Simulation summary

rutile germanium dioxide, molybdenum on the germanium site, most favourable atomic arrangement for each defect charge by DD-r2SCAN (remark: not checked against measurements) → relaxation volume in charge state +1 with the Fermi level at the valence band maximum 5.3 Å^3, relaxation volume of the defect with charge +1, electron chemical potential at the CBM 13.7 Å^3
a-InGaZnO (In:Ga:Zn = 2:2:1), Ga atom (bonded to 4 O at 1.79 to 1.92 Å), quenched, defect-free, sample ID 2 by HSE06 on r2SCAN geometries (remark: such values missed their lab check; a learned potential made the glass) → ⁷¹Ga quadrupolar coupling constant C_Q -23.2 MHz
crystalline germanium (Fd-3m) with 8.1×10²⁰ cm⁻³ of antimony impurities occupying 1.85% of the lattice sites, neutral dopants in a periodic supercell, undoped r2SCAN lattice parameters, without SOC, CBM taken at L by LAK on r2SCAN geometries (remark: not checked against measurements) → ΔE_VBM (doped minus undoped, host cores aligned) -0.057 eV, remaining spectral weight at the top of the valence band 99 %, antimony character of the valence band edge 2.7 %, CBM energy of the doped crystal relative to the pristine CBM, after alignment at the host cores -0.066 eV, spectral weight retained by the conduction band edge 99 %, proportion of the CBM wavefunction residing on Sb 3.8 %
Be-Sn co-doped wurtzite AlN with 25% Be and 25% Sn on the cation sites, fully relaxed, single Al24Be12Sn12N48 SQS by GGA-PBEsol → longitudinal acoustic velocity along c (open circuit) 8.48 km s⁻¹
freestanding Hf0.5Zr0.5O2 membrane with (101) faces and 8 cation layers, derived from the polar oIII polymorph (Pca2_1), P ∥ c, alternating Hf/Zr planes, 3 H2O(ads)/37 Å² on each face by r2SCAN+rVV10 (remark: not checked against measurements; it may have no barrier to the lower form; sensitive to the arrangement of H; only metastable) → vacuum level (VL) offset of the +P face with respect to the −P face -2.86 eV, IE shift vs. bare film (from bulk Ev, avg. of both faces) -0.63 eV
the gas-phase reaction B(iBu)3 → BH(iBu)2 + Me2C=CH2 by transition-state theory on PBE0-D3(BJ)//ωB97M-V (remark: not checked against measurements; the saddle lies below the separated products) → decadic logarithm of k∞ in s⁻¹ at a temperature of 200 °C 0.3, decadic logarithm of k∞ in s⁻¹ at a temperature of 300 °C 2.5, decadic logarithm of k∞ in s⁻¹ at a temperature of 400 °C 4.1
Σ3 (11-1)/(-1-15)[1-10] asymmetric tilt grain boundary in fluorite NiSi2 by RPBE (remark: not checked against measurements) → GBE (grain boundary energy) 0.494 J/m²
a single Ti adatom on Ru(0001) by RPBE (remark: the same calculation in r2SCAN+rVV10 missed its lab check on barriers) → Ed (hopping, easiest direction) 0.358 eV
amorphous InGaZnO4 of low density (5.24 g/cm³), O atom (bonded to 1 In, 1 Ga and 1 Zn; 3.73 Å from the defect) at an O vacancy holding one H (charge +1; as H on metal; the missing O was bonded to 2 Ga and 1 Zn; nearest metals Ga at 1.9 Å, Zn at 2.7 Å, Ga at 3.1 Å, Zn at 3.2 Å and Ga at 3.3 Å) by r²SCAN (remark: such values missed their lab check; a learned potential made the glass) → C_Q(¹⁷O) 5.22 MHz, asymmetry ηQ of the quadrupole coupling tensor 0.77
wurtzite CoO(0001) with 5.7 bridging OH per nm² (a model of cobalt's native oxide), reaction Ru(EtCp)2 → C14H17Ru* + H* (by C-H scission; Ru(EtCp)2 = bis(ethylcyclopentadienyl)ruthenium) at a full inhibitor layer of acetic acid (bound by AcOH + OH* → C2H3O2* + H2O; 5.7 per nm²), 1.40 nm² cell by rev-vdW-DF2//r2SCAN+rVV10 (remark: not checked against measurements; this method nearly closes the oxide's gap) → reaction energy to the adsorbed products, relative to the separated reactants 1.86 eV
rutile TiO2, (101) film at +1% biaxial strain, space group P21/c, the ideal rutile cell's axes by DFT-LDA (remark: not checked against measurements) → lattice parameter along the a axis 4.574 Å, unit-cell edge length b 4.597 Å, lattice parameter c 2.912 Å, formula-unit volume 30.61 Å^3, maximum lattice angle deviation from 90° 0.9 degrees
Zr(NMe2)4 adsorbed on bare Si(100), with buckled dimers (p(2×2)), molecular adsorption, coverage 0.85 nm⁻² by r2SCAN+rVV10 → shortest Zr-Si bond length between adsorbate and surface 3.03 Å, shortest N-Si bond length between adsorbate and surface 1.84 Å, largest change in Zr-N bond length on adsorption 0.320 Å, largest change in C-N bond length on adsorption 0.036 Å
otherwise hydrogen-terminated Si(001) 2x1 surface, reaction SiH2(g) → SiH2* (addition to dangling bonds; the Si atom bridges the two sites) at the two atoms of one dimer (bare Ge and bare Ge), 2.36 nm² slab cell by HSE06-D3(BJ)//r2SCAN+rVV10 (remark: not checked against measurements; a structure isn't fully relaxed; other bonds change too; the product isn't quite the equation's) → E_rxn (product vs. separated reactants) -2.62 eV
an extra Mo atom in silicon-rich hydrogenated amorphous silicon nitride (SiN:H) with 13% H, charge +1, Fermi level at mid-gap, mean over cells' lowest sites by PBEsol on r2SCAN geometries (remark: not checked against measurements; the glass is a bond-switching model; this method may prefer other sites) → dissolution energy relative to bulk Mo 2.65 eV, solution energy relative to a free Mo atom -4.47 eV
α-cristobalite SiO2(101) with 4.9 single silanols per nm², N atom (in C6H21HfN3O4Ta; bonded to 2 C and Hf; one of 3 alike) of the adsorbed product of the step Ta-O-H* + Hf(NMe2)4 → Ta-O-Hf(NMe2)3* + HNMe2 (earlier: TaCl5 binds at O-H and loses Cl as HCl, then H2O replaces the grafted group's Cl with OH, releasing HCl (four times)), coverage 0.61 per nm² by PBEsol ΔSCF on r2SCAN+rVV10 geometries (remark: not checked against measurements; the product may have lower forms) → ΔEB(N 1s) vs. N bonded to 2 C and 1 Hf in Hf(NMe2)4(g) 0.12 eV
a-InGaZnO (In:Ga:Zn = 1:3:2), O atom (bonded to 2 In and 1 Ga; 2.98 Å from the defect) at an O vacancy (charge +2; the missing O was bonded to 1 In, 1 Ga and 1 Zn; nearest metals Zn at 2.4 Å, In at 2.5 Å, Ga at 2.8 Å, Zn at 3.1 Å and Zn at 3.3 Å) by LAK on r2SCAN geometries (remark: such values missed their lab check; a learned potential made the glass; the sign means little, as η is near 1) → C_Q(¹⁷O) -5.41 MHz
the gas-phase dissociative ionization e⁻ + SiMe3(vinyl) → SiMe3⁺ + C2H3 + 2 e⁻ by r2SCAN-D4//ωB97X-D3(BJ) (remark: not checked against measurements) → thermodynamic threshold energy at 0 K 10.25 eV
Mo–ring bond cleavage in Mo(cyclo[CCHCHCHCHCH])(C6H6)* on Mo(321) to give adsorbed Mo(C6H6) and adsorbed cyclo[CCHCHCHCHCH] by harmonic transition-state theory on optB88-vdW//rev-vdW-DF2 (remark: the same calculation in rev-vdW-DF2 missed its lab check on barriers; the barrier may be too low, as DFT didn't follow the whole path; the barrier may be far too high, as the path may not begin at the reactant's lowest pose) → log10(kf/s⁻¹) at 200 °C 6.5, log10(kf/s⁻¹) at 300 °C 7.7, log10(kf/s⁻¹) at 400 °C 8.5, log10 kb (s⁻¹ per site, unit coverages) at 300 °C 6.4
tantalum in Im-3m, no. 229, under [221] uniaxial tensile stress by r²SCAN (remark: past the first instability in r2SCAN) → d_min(Ta–Ta) at peak stress (neighbor pairs of the unstrained lattice) 2.77 Å, longest Ta–Ta bond length at peak stress (bonds as defined in the unstrained crystal) 3.70 Å
gaseous MoO2(NMe2)2, name: bis(dimethylamido)dioxomolybdenum by ωB97X-D3(BJ) → distance from central Mo to ligand O 1.687 Å, distance from central Mo to ligand N 1.926 Å, angle N-Mo-N 109 degrees, angle subtended at Mo by N and O 108 degrees, angle O-Mo-O 116 degrees
CaCu4In in F-43m, r2SCAN structure by r2SCAN + Boltzmann transport with a constant relaxation time (remark: this method missed its lab check on Hall coefficients for a constant mean free path; the mean Hall coefficient's sign depends on the scattering that is assumed) → low-field ordinary Hall constant at 295 K (positive if hole-like) -0.082 ×10⁻¹⁰ m³/C
Fe(CO)(NO)2⁻(g) → Fe(NO)2⁻(g) + CO(g) by ωB97M-V//ωB97X-D3(BJ) (remark: not checked against measurements; spin-contaminated) → E_diss at 0 K 1.29 eV
[FeCl(H2O)5]⁺(aq), octahedral, S = 2 by B3LYP-D4/C-PCM with no outer waters → distance from the most positive H to its bonded O atom 0.971 Å, E_ZPE 319.7 kJ mol⁻¹, CN(Fe) 6
β-phase Si3N4(0001) with surface group densities of 6.0 nm⁻² (NH2) and 6.0 nm⁻² (NH), reaction N-H* + SiH2Cl2 → N-SiH2Cl* + HCl (first ligand exchange), 1.50 nm² slab cell by r2SCAN+rVV10 → zero-point vibrational energy (ZPVE) correction to the adsorption energy of the reactant before it reacts 0.07 eV, zero-point correction to ΔE_rxn, from the separated reactants to the separated products -0.12 eV
a shorted capacitor of polar (Pca21) Hf0.5Zr0.5O2 (111) between Ru(0001) electrodes, 6 cation planes thick, ordered alloy, hcp Ru strained to fit the film, abrupt single-domain model, polarization counted from cubic fluorite, with Ta in place of all the outermost cations and 1/2 O added for each outermost cation at its top interface, at the bottom electrode by PBEsol with a finer k-mesh on r2SCAN+rVV10 geometries (remark: the same calculation in r2SCAN+rVV10 missed its lab check; includes any change in the interface's bonding) → n-type SBH difference between polarization states (away from minus toward the electrode) -0.31 eV
Pca2₁ HfO2 with 6.25% Ti on the cation sites, (111) film, -1% biaxial strain, one Hf30Ti2O64 SQS by DFT-LDA (remark: not checked against measurements) → direction-averaged clamped-strain static permittivity 21.9, static dielectric constant normal to the film at fixed strain 22.8, tr(ε∞)/3 5.33, low-frequency dielectric constant along [100], the long axis, at constant strain 19.8, ε22(0), electronic plus ionic, at fixed strain 24.4, static dielectric constant along the polar c axis at fixed strain 21.5
F on O's site in amorphous In-Zn oxide (In:Zn = 5:1), at an O site originally bonded to Zn at 1.87 Å, Zn at 1.91 Å, In at 2.03 Å, Fermi level at the conduction band minimum, against ½F2 and ½O2 by HSE (remark: a learned potential made the glass; not checked against measurements; one site in one model) → formation energy at charge +1 -1.95 eV
the gas-phase ion-pair formation e⁻ + ZnCl(OH) → ZnCl⁺ + OH⁻ + e⁻ by r2SCAN-D4//ωB97X-D3(BJ) (remark: not checked against measurements) → thermodynamic threshold energy at 0 K 11.54 eV
amorphous HfO2, reaction Hf-O + NH3 → Hf-NH2 + H-O of one molecule with one Hf-O bond, at one 1.92 Å bond picked for a low transition state and for a low product, with the attacked Hf bonded to 7 O, and the leaving O to 2 Hf at an angle of 113° to the bond, with the molecule beside it, before it reacts by r2SCAN+rVV10 (remark: a learned potential made the glass; other bonds change too) → net charge on the attacked Hf by Bader partitioning 2.60 e, Bader charge of the leaving oxygen -1.24 e, AIM charge on the nitrogen atom from the reactant molecule -1.35 e, QTAIM charge of the transferred H atom 0.46 e
IrSi in Pnma, Si on Ir's site paired with one Ir vacancy by PBEsol + transition-state theory with r2SCAN vibrations (remark: the same calculation in r2SCAN missed its lab check on diffusion in compounds; the perfect crystal would probably distort at 0 K; a lower path may exist; the crystal distorts easily, so it may depend on the cell) → log10 of the defect diffusion coefficient along the b axis in cm²/s at 300 °C -25.0
gas-phase dissociative electron attachment e⁻ + SiH3(nBu) → SiH3 + nBu⁻ by B2GP-PLYP-D3(BJ)//ωB97X-D3(BJ) (remark: not checked against measurements) → thermodynamic threshold energy at 0 K 3.66 eV
the gas-phase dissociation GeH2(thf)⁻ (in loosely held pieces) → GeH(thf)⁻ (as loosely held pieces) + H, thf: tetrahydrofuran by ωB97M-V//ωB97X-D3(BJ) (remark: not checked against measurements) → E_diss at 0 K 2.88 eV